{"compound": "an O vacancy in amorphous In-Sc oxide (In:Sc = 5:1)", "system": "mean over sites", "method": "HISS", "remark": "a learned potential made the glass; not checked against measurements; leaves out sites that trap nothing; at some sites another trap is over 1 eV lower", "(2+/0) transition level below the conduction band [eV]": -0.18, "+2/0 defect level depth below the conduction band edge (positive = below EC), after any hop to a lower-energy site in each charge state [eV]": -0.33, "+2/0 transition level below the conduction band, with both charges kept at one site [eV]": 0.12}
{"compound": "nitrogen substituting for oxygen in amorphous gallium zinc oxide with Ga:Zn = 5:1", "system": "mean over sites", "method": "DD-PBE0", "remark": "a learned potential made the glass; not checked against measurements, and a related check on crystals missed; a single hole may be bound too weakly", "(1+/0) donor level below the conduction band [eV]": 2.20, "(0/1-) acceptor level below the conduction band [eV]": 2.06, "(1+/0) donor level above the valence band [eV]": 2.54, "(0/1-) acceptor level above the valence band [eV]": 2.68}
{"compound": "2H-moly disulfide", "space_group": "P6_3/mmc", "system": "ruthenium interstitial defect (Ru_i)", "method": "HSE06 hybrid DFT", "remark": "a lower state may be missing; less sure for a partly filled d or f shell; this method missed its lab check", "(2+/0) transition level below the conduction band [eV]": 0.84, "(0/1-) acceptor level below the conduction band [eV]": 0.49}
{"compound": "fluorine substituting for oxygen in amorphous indium gallium oxide with In:Ga = 1:5", "system": "mean over 6 sites with 1 In + 2 Ga around the replaced O", "method": "HSE06 hybrid DFT", "remark": "a learned potential made the glass; not checked against measurements; some of its traps are shallow in r2SCAN, and may ionise in a larger cell", "(1+/1-) transition level below the conduction band [eV]": -0.33}